Calculated properties

* amorphous indium gallium zinc oxide with an atomic ratio of In:Ga:Zn = 2:1:2, O atom (neighbours In at 2.08 Å (which has 5 O), Ga at 2.11 Å (5 O), In at 2.18 Å (5 O), In at 2.25 Å (6 O)), defect-free, melt-quenched sample 3: r²SCAN (remark: not checked against measurements; a learned potential made the glass) initial-state oxygen 1s core-electron binding energy minus its mean value in the film without defects -0.01 eV
* substrate-free ZrO2 film 7 cation layers thick, cut parallel to the (110) plane of the cubic Fm-3m crystal, bare slab, symmetry preserved: r2SCAN+rVV10 (remark: not checked against measurements; keeps its phase only while its symmetry is held; the k-mesh can miss a band edge) Eea relative to the bulk conduction-band edge (mean of both sides) 1.75 eV
* InGaZnO4 (amorphous, clean surface), etch step *ZnF + HF(g) → *ZnF-F + H (on 1 O) (HF splitting its H-F bond; once the site has reacted with 1 HF), at a site with one Zn that starts bonded to F at 1.96, O at 1.96, O at 1.98 and O at 2.04 Å, 1.16 nm² cell: r2SCAN+rVV10 (remark: one patch of a glass that a learned potential made; the reference surface relaxed to a lower form) highest occupied orbital energy of the initial slab on the absolute vacuum scale -6.93 eV, LUMO level of the slab before the etch step (E_vac = 0) -5.23 eV, change in the slab's outward dipole per simulation cell from the unreacted surface to the products before desorption -0.12 e Å
* clean Mo(110) surface, reaction MoCl5 → MoCl4* + Cl* at a full inhibitor layer of diethyl sulfide (bound by Et2S → C2H5S* + C2H5*; 2.6 per nm²), less one molecule per cell,, surface cell area 1.54 nm², p = 10 Pa: transition-state theory on optB88-vdW//r2SCAN+rVV10 (remark: not checked against measurements; an unconfirmed saddle; its electronic state is in doubt; the inhibitors move aside, over an unknown barrier; the product can fall back, so it assumes a further step that takes 1 s; the reference layer relaxed to a lower form; with estimated vibrations) log10 of the net turnover frequency in s⁻¹ at 250 °C, neglecting competing reactions -0.7, log10 of the net turnover frequency in s⁻¹ at 400 °C, neglecting competing reactions -0.5, log10 of the net turnover frequency in s⁻¹ at 550 °C, neglecting competing reactions -0.4
* clean Ru(0001) surface, S atom (bonded to 3 Ru of the surface) of reacted H2S (split into S (on Ru) and 2 × H (on Ru)), surface concentration Γ = 0.99 nm⁻²: RPBE ΔSCF on r2SCAN+rVV10 geometries (remark: not checked against measurements; other products may be lower) S 2p3/2 binding energy shift relative to S bonded to 2 H in gas-phase H2S, with the work function of the adsorbate-free surface added -3.80 eV
* clean (101) face of TiO2 in the anatase structure, F atom (in F5Mo; bonded to Mo; F-Mo 1.81 Å; one of 2 alike) of reacted MoF6 (split into F5Mo (on O and Ti) and F (on Ti)), surface concentration Γ = 0.86 nm⁻²: HSE06 ΔSCF on r2SCAN+rVV10 geometries (remark: its lab check passed, but had no case like this; other products may be lower; less sure, as electrons probably drifted into a level that the hole pulls down) BE(F 1s) relative to E_vac of the surface prior to adsorption (single-line experimental calibration) 691.39 eV
* a-SiO2 with a surface OH coverage of 4.1 per nm², inhibitor layer of 1,2-ethanedithiol (bound by ethanedithiol → C2H5S2* + H*, opening a bond of the surface), 1.45 nm² supercell: rev-vdW-DF2//r2SCAN+rVV10 (remark: r2SCAN+rVV10 missed its lab check on layers' densities and losses; one patch of a glass that a learned potential made; sensitive to the site; the slab has a lower form; this layer may not form) differential reaction energy per molecule between coverages of 0 and 0.7 nm⁻² -1.18 eV, differential reaction energy per molecule between coverages of 0.7 and 1.4 nm⁻² -0.07 eV, differential reaction energy per molecule between coverages of 1.4 and 2.1 nm⁻² -0.29 eV, differential reaction energy per molecule between coverages of 2.1 and 2.8 nm⁻² -0.24 eV, differential reaction energy per molecule between coverages of 2.8 and 3.4 nm⁻² -0.39 eV, differential reaction energy per molecule between coverages of 3.4 and 4.1 nm⁻² 0.16 eV
* NiSi2, B step (close-packed, with a triangular microfacet) on the (111) surface, fluorite structure, unreconstructed, terrace ending in a whole Si-Ni-Si layer, one layer high, from the vicinal (221) surface with terraces 11.0 Å wide, lowest-energy edge termination in PBEsol at midway chemical potentials, whose least coordinated atom is Ni with 6 neighbours, stoichiometric: RPBE on rescaled PBEsol geometries (remark: the same calculation in r2SCAN+rVV10 missed its lab check) step formation energy E_step per unit cell along the step 274 meV, step energy per unit length 70.8 meV/Å
* Ni(tmeda)(C2H4)Cl adsorbed on Ni(111), tmeda: tetramethylethylenediamine: rev-vdW-DF2 (remark: some starts fell apart, so it may be short-lived) Bader net charge Q_ads -0.35 e, ΔΦ (after minus before adsorption) at one adsorbate per 1.32 nm² -1.63 eV, highest-frequency harmonic mode of the adsorbate 3048 cm-1
* hexagonal Nb5Ge3, crystal structure from r2SCAN: r2SCAN+SOC mean Fermi velocity vF 2.42 ×10⁵ m/s
* atomic Cl on the Si-terminated C54-TiSi2(111) surface precovered with 8.8 Si atoms/nm², surface cell area 1.36 nm²: r2SCAN+rVV10//rev-vdW-DF2 (remark: the same calculation in rev-vdW-DF2 missed its lab check on clean surfaces) energy of adsorption (negative = exothermic) -3.34 eV, coverage-induced change in adsorption energy from the clean surface (positive if weaker) -0.02 eV
* gaseous Rh(EtCp)(CO)2: PBE0-D3(BJ) minimum centre–ligand Rh–C bond length 1.848 Å, longest Rh–C coordination bond length at the Rh centre 2.285 Å, intrinsic atomic orbital (IAO) charge on the central Rh 0.54 e, q(Rh) from Bader analysis, central atom 0.47 e
* Re_5/α-Al2O3(0001) (clean surface), putative global minimum, unreacted with the surface: r2SCAN+rVV10 (remark: this method missed its lab check) binding energy per atom relative to isolated adatoms (positive = bound) 3.12 eV, reaction energy for cluster(N) → cluster(N−1) + isolated adatom, all adsorbed 4.20 eV, per-atom energy with the bulk metal as zero 3.15 eV, per-atom atomisation energy of the adsorbed cluster into gas-phase atoms, leaving the clean slab 4.81 eV, E_3 + E_2 − EN (adsorbed clusters, N the total number of atoms) 4.43 eV
* RhAl [Pm-3m], rhodium-site chlorine: r²SCAN (remark: not checked against measurements) relative formation energy of Cl (most stable site = 0) under extreme Rh-rich conditions, at which a native defect forms at no energy cost 1.64 eV, relative formation energy of Cl (most stable site = 0) under extreme Al-rich conditions, at which a native defect forms at no energy cost 0.00 eV, formation energy relative to the most stable Cl site, at the midpoint of the chemical potential range 0.00 eV
* gas-phase [Si(CH3)3(OCH3)···Si(OH)(CH3)(OSiH3)2]‡ transition state en route to Si(CH3)(OSiH3)2(OSi(CH3)3) + CH3OH, singlet path; second reactant: a molecular model of a silanol beside a methyl; surface modeled: a low-k organosilicate: ωB97X-D3(BJ) absolute value of the imaginary frequency 260 cm-1, sum of Hirshfeld charges on the atoms of the first reactant 0.17 e
* clean Cu(111) surface, reaction Hf(OiPr)4 → Hf(OiPr)3* + OiPr* (Hf(OiPr)4 = tetraisopropoxohafnium) at a full inhibitor layer of acetylacetone (enol) (bound by Hacac → C5H7O2* + ½ H2; 2.7 per nm²), less one molecule per cell,, surface cell area 1.48 nm², p = 10 Pa: transition-state theory on r2SCAN+rVV10 (remark: not checked against measurements; a product has no bond to the surface, and might desorb; from a constrained structure, not a true saddle; the inhibitors move aside, over an unknown barrier; the product can fall back, so it assumes a further step that takes 1 s; with estimated vibrations) log10 of the net turnover frequency in s⁻¹ at 150 °C, neglecting competing reactions -0.4, log10 of the net turnover frequency in s⁻¹ at 250 °C, neglecting competing reactions -1.1, log10 of the net turnover frequency in s⁻¹ at 350 °C, neglecting competing reactions -2.5
* amorphous indium gallium zinc oxide with an atomic ratio of In:Ga:Zn = 3:1:1, In atom (neighbours O at 2.09, 2.09, 2.16 and 2.24 Å; H at 2.23 Å; nearest metal Ga at 2.83 Å; 2.1 Å from the defect) at an O vacancy holding one H (charge 0; as H on metal; the missing O was bonded to 2 In, 1 Ga and 1 Zn; nearest metals In at 2.0 Å, In at 2.1 Å, In at 2.5 Å, Zn at 2.6 Å and Ga at 3.2 Å): HSE06 on r2SCAN geometries (remark: a learned potential made the glass; this form is never the stable one in HSE06) spin-up minus spin-down s-electron count in the atomic PAW sphere 0.051 electrons, on-site p spin magnetisation within the PAW radius 0.037 electrons, d-projected spin population within the atomic PAW sphere 0.010 electrons
* gas-phase dissociative electron attachment e⁻ + GeH(NMe2)2 → Ge(NMe2)2 + H⁻: B2GP-PLYP-D3(BJ)//ωB97X-D3(BJ) (remark: not checked against measurements) minimum energy thermochemically required for the reaction at 0 K 0.73 eV
* the reaction 23/2 NiAl(s) + Ni(Me-amd)2(g) → 5/2 Ni5Al3(s) + 4 AlN(s) + 7/2 C(s) + 9/2 CH4(g), Me-amd: N,N'-dimethylacetamidinate: optB88-vdW//rev-vdW-DF2 (remark: this method missed its lab check, putting depositions too far uphill) reaction energy (electronic) -13.36 eV, reaction free energy at 200 °C with each gas at 1 bar -14.96 eV, reaction free energy at 300 °C with each gas at 1 bar -15.22 eV, reaction free energy at 400 °C with each gas at 1 bar -15.46 eV
* Si(100)-(2×1):F with one F on each dimer atom, etch step (*Si)2(*SiF)SiF + HF(g) → (*Si)2SiF2 + *SiHF (HF breaking the Si-Si dimer bond), 1.18 nm² surface cell: ωB97M-V//r2SCAN+rVV10 with a CCSD(T) cluster correction (remark: not checked against measurements) adsorption energy E_ads prior to reaction, with negative values for exothermic adsorption -0.28 eV, reaction energy relative to the separated reactants -1.66 eV
* CoSi [P213], isolated 1.75 nm thick (100) slab, at 300 K, transport along the better-conducting in-plane <100> axis, 32 atomic layers thick, two Co/Si surfaces each cut 1.32 Å above the adjacent Co/Si layer: PBEsol on rescaled r2SCAN geometries (remark: not checked against measurements; functionals differ widely on its moments) ballistic electrical conductance per unit transverse length 4.62 G₀/nm, ballistic conductance normalised to cross-sectional area 0.204 ×10¹⁵ S/m², ballistic conductance per area normalized to the bulk value 2.70, bulk-normalized conductivity (CRTA, same τ as bulk) 2.03, relative contribution of the majority spin channel to the total ballistic conductance 46 %
* gaseous C2N2⁻, doublet, anion of: cyanogen: ωB97X-D3(BJ) ω_1 (harmonic, 6 modes in ascending order) 155 cm-1, ω_2 (harmonic, 6 modes in ascending order) 249 cm-1, ω_3 (harmonic, 6 modes in ascending order) 279 cm-1, ω_4 (harmonic, 6 modes in ascending order) 843 cm-1, ω_5 (harmonic, 6 modes in ascending order) 1900 cm-1, ω_6 (harmonic, 6 modes in ascending order) 2174 cm-1
* MoSi2 [I4/mmm], molybdenum-site ruthenium: RPBE on r2SCAN geometries (remark: not checked against measurements; may not be converged with the cell's size) solution energy of Ru relative to bulk Ru and bulk Mo 0.53 eV
* 4H-SiC, carbon-site chlorine, 4H polytype, -1 charge state, C site with 4 Si neighbors at 1.88–1.90 Å: r²SCAN (remark: such values missed their lab check) C 1s EB(defective) − EB(pristine), initial state only, single atom, 3rd highest value of 3 kinds of site at 3.1 Å from the defect centre -0.38 eV, ΔEB(C 1s) relative to the perfect crystal (initial state, mean of 5 atoms 3.1 Å from the defect centre, 2nd highest value among 3 kinds of site there) -0.28 eV, average C 1s BE shift vs. the defect-free crystal in the initial-state approximation (6 atoms 3.1 Å from the defect centre, highest-valued of 3 groups at this distance) 0.13 eV, initial-state C 1s core-level shift (CLS) in binding energy vs. pristine bulk, mean over 3 atoms 5.4 Å from the defect centre -0.41 eV
* the aqueous cleavage of the Ge-Ge bond of GeH2(GeH3)-GeH3 (a cluster model of germanium) by acid hydrolysis with H3O⁺, 3 further explicit waters, etchant at 1 mol/L, direct path with no adduct: PBE0-D3(BJ)/SMD//B3LYP-D4 (remark: this method missed its lab check; the change with temperature is unreliable; ωB97M-V's barriers for Ge and SiGe are far above those from measured etch rates) log10(k_Eyring/s⁻¹) per bond at 80 °C with 1 mol/L etchant -16.8, log10(k_Eyring/s⁻¹) per bond at 160 °C with 1 mol/L etchant -13.0
* Sc-doped polar orthorhombic Hf0.5Zr0.5O2 (Pca2₁) with Sc on 6.25% of cation sites and charge-compensating vacancies on 1.56% of O sites, biaxially strained (+1%) (001) film, single Hf15Zr15Sc2O63 SQS, coherent polarization reversal by exchange of the polar and nonpolar spacer layers: r2SCAN+rVV10 (remark: this method missed its lab check; real films switch at far lower fields) intrinsic coercive field from max. dE/dP along the path, forward switching 23.7 MV/cm, ideal coercive field from the steepest point of the switching energy profile, backward 29.5 MV/cm
* an N dangling bond (backed by two Si) near the interface of Si3N4 on Si(111), 3.1 Å into the amorphous Si3N4 from interface 2: HSE06 (remark: one site in one model) total spin moment in charge state 0 1 Bohr magnetons, N–Si bond length, the shortest bond of the N atom, in charge state 0 1.727 Å, IAO charge of the N atom, charge state 0 -0.82 e, Hirshfeld spin on the main spin-bearing atom, N, q = 0 0.71 Bohr magnetons
* Ca-substituted polar orthorhombic HfO2 with Ca on 3.12% of cation sites, having compensating vacancies on 1.56% and uncompensated vacancies on 1.56% of its O sites, unstressed, one Hf31CaO62 SQS, uniform polarization inversion, SA-type oxygen displacement across the cation planes, Pbcm structure on the path: LDA (remark: the same calculation in r2SCAN+rVV10 missed its lab check; real films switch at far lower fields) intrinsic coercive field from max. dE/dP along the path, forward switching 18.5 MV/cm, ideal coercive field from the steepest point of the switching energy profile, backward 18.8 MV/cm
* amorphous indium gallium zinc oxide with an atomic ratio of In:Ga:Zn = 5:1:3, Zn atom (neighbours O at 1.92, 1.95 and 1.99 Å; H at 1.71 Å; nearest metal In at 3.21 Å; 1.71 Å from the defect) at interstitial H (charge -1; as H on metal; nearest metals Zn at 1.7 Å, In at 1.9 Å, In at 2.9 Å, Zn at 3.1 Å and In at 3.5 Å): LAK ΔSCF on r2SCAN geometries (remark: not checked against measurements; a learned potential made the glass; usually not the lowest form at this charge; includes a lasting rearrangement of the glass; without the cell's charged background, about 0.2 eV higher per unit of positive charge) zinc 2p core-level binding energy minus its mean value in the film without defects -0.16 eV
* amorphous indium-zinc oxide (1:3 In:Zn), O atom (bonded to 2 In and 2 Zn; to 1 In and 3 Zn without the defect; 2.68 Å from the defect) at an O vacancy (charge +2; the missing O was bonded to 1 In and 3 Zn; nearest metals Zn at 2.1 Å, In at 2.2 Å, Zn at 2.3 Å, Zn at 2.4 Å and In at 3.4 Å): HSE06 on r2SCAN geometries (remark: such values missed their lab check; a learned potential made the glass; includes a lasting rearrangement of the glass; the sign means little, as η is near 1) C_Q(¹⁷O) 2.91 MHz
* monoclinic HfO2, oxygen-site vacancy, defect charge -2, spin quantum number 1, O lattice site coordinated to 4 Hf, ⟨d⟩ = 2.20 Å, point symmetry approx. C1: HSE06 (remark: the ground state is unsure) summed spin population Σρ(Hf) 1.38 electrons, summed spin population Σρ(O) 0.62 electrons
* NiSi [Pnma], Ni randomly substituted for Si, defect-to-lattice-site ratio 12.0:100, corresponding to 24% of the silicon positions: PBEsol (remark: the lattice partly rebuilt itself on relaxing; a cell changed shape, which a film might not allow) typical nearest-neighbour Si–Si separation 2.57 Å, typical dNN(Si→Ni) 2.28 Å, typical nearest-neighbour Ni–Ni separation 2.46 Å